melt-quenched amorphous InGaZnO4 (quench rate 270 K/ps), In atom (bonded to 5 O; to 4 O without the defect; 3.96 Å from the defect) at an O vacancy (charge +2; the missing O was bonded to 1 In and 3 Zn; nearest metals Zn at 1.9 Å, Zn at 2.1 Å, In at 2.6 Å, Zn at 2.9 Å and Ga at 3.3 Å) / r²SCAN (remark: not checked against measurements; a learned potential made the glass; includes a lasting rearrangement of the glass; without the cell's charged background, about 0.2 eV higher per unit of positive charge; with the core hole its sign may differ) / initial-state In 1s binding-energy shift (relative to its element's mean in the defect-free film) 0.33 eV / initial-state In 1s binding-energy shift (relative to the same atom without the defect) 0.13 eV